Simulation summary

| crystal | symmetry | case | method | remark | Fermi contact term of the ¹¹⁹Sn hyperfine interaction [MHz] | axial component b of the tin-119 hyperfine tensor (A∥ = A_iso + 2b) [MHz] |
|---|---|---|---|---|---|---|
| rutile O2Sn | P4_2/mnm, no. 136 | nearest-neighbor In_Sn–Al_Sn pair, charge -1, spin 1/2, about Cs symmetry, nucleus: Sn with 6 O at 2.05 to 2.07 Å, 4.83 Å from the atom with the most spin | DD-PBE0 on HSE06 geometries | the isotropic part lacks core polarization | 11.8 | 0.40 |